Task: estimate the DFT (PBEsol) result for the (1 1 0) surface plane of MgCu [P4mm, no. 99] (6.6 Å thin film).
Answer: vacuum work function 4.0 eV

Task: estimate the MACE-MPA-0+D3(BJ) (machine-learned potential) result for the (110) surface of ZnO [F-43m] (9.7 Å film).
Answer: surface energy γ 1.3 J/m^2

Task: estimate the DFT (PBE) result for Si_As in lucabindiite (KAs4O6Cl) (1 of 12 replaced).
Answer: lattice parameter a 5.335 angstrom, c-axis lattice parameter 9.185 angstrom, ⟨d⟩ from the doped site to its 3 NNs 1.674 angstrom and relative change in volume per atom -0.506 %

Task: estimate the RPBE result for the (0 1 0) surface plane of GaAl5P2As4 [Cm, no. 8] (18.0 Å thin film).
Answer: E_vac − E_CBM 4.1 eV